Simulation summary

[LAK on r2SCAN geometries] a-InGaZnO₄ at a low density of 5.24 g/cm³, Zn atom (bonded to 5 O; to 4 O without the defect; 2.46 Å from the defect) at interstitial H (charge -1; as a hydroxyl; nearest metals Ga at 2.4 Å, Zn at 2.5 Å, Zn at 2.5 Å, In at 2.6 Å and In at 3.1 Å) (remark: such values missed their lab check; a learned potential made the glass; metals trap two of the electrons, and in HSE06 such forms are almost never as stable as charge +1; includes a lasting rearrangement of the glass): quadrupole coupling C_Q of ⁶⁷Zn = 34.3 MHz
[r2SCAN with semicore states] amorphous In-Zn oxide (In:Zn = 1:3), Zn atom (bonded to 4 O at 1.88 to 2.12 Å), defect-free, quenched sample 3 (remark: such values missed their lab check; a learned potential made the glass): quadrupole coupling C_Q of ⁶⁷Zn = 36.5 MHz
[DFT (r2SCAN)] a-In–Ga–Zn–O with cation ratio In:Ga:Zn = 1:1:4, Zn atom (bonded to 4 O; 3.63 Å from the defect) at an O vacancy (charge +2; the missing O was bonded to 1 In and 3 Zn; nearest metals Zn at 1.9 Å, Zn at 2.1 Å, In at 2.2 Å, Zn at 2.5 Å and Zn at 3.6 Å) (remark: such values missed their lab check; a learned potential made the glass): quadrupole coupling C_Q of ⁶⁷Zn = -18.5 MHz, field-gradient asymmetry η = 0.78
[LAK on r2SCAN geometries] amorphous indium zinc oxide with an atomic In:Zn ratio of 1:5, Zn atom (bonded to 4 O at 1.95 to 2.10 Å), pristine, quenched model 1 (remark: such values missed their lab check; a learned potential made the glass): quadrupole coupling C_Q of ⁶⁷Zn = 29.9 MHz